Calculated properties

MgPbS₂ (Pmmn, orthorhombic); r2SCAN; calculated lowest direct band-gap energy E_dir 2.155 eV
VTe2 (P-6m2), spins ferromagnetic; HSE06 (remark: doubtful: it includes the strain energy of another functional's geometry); heat of formation -0.47 eV atom⁻¹
Hf₂S₄Se₂W (P3m1, trigonal); rev-vdW-DF2; heat of formation -1.16 eV atom⁻¹
GeO₆Sr₂V (Fm3̄m, cubic), sheared by +2.25% between the [001] and [110] axes; r2SCAN (remark: doubtful); shortest O nearest-neighbour distance 1.874 angstrom; largest O–ligand distance in the first coordination shell 1.960 angstrom
Y2ScInN4 (Pmmm), on the lattice of Y2ScGaN4; HSE06; calculated band gap Eg 1.79 eV
IrLiSnTi (F4̄3m, cubic); PBEsol; C44 101.6 GPa; Poisson's ratio from the Hill-averaged bulk and shear moduli 0.298; longitudinal wave speed cL in a polycrystal 5.060 km s⁻¹; polycrystalline transverse sound velocity 2.713 km s⁻¹; Debye temperature derived from elastic moduli 364.4 K
AlGaSSe₂TeZn (P1, triclinic); PET-OMAD-S+D3(BJ) (machine-learned potential) (remark: without LO-TO splitting); ω_max(Γ) 431 1/cm
CuIn₂Ni₂ (P3̄m1, trigonal), +3% biaxial strain in (0001), no Poisson relaxation; optB88-vdW; near-Fermi-level density of states (DOS, window half-width ≈ 0.2 eV) 0.581 states/eV per atom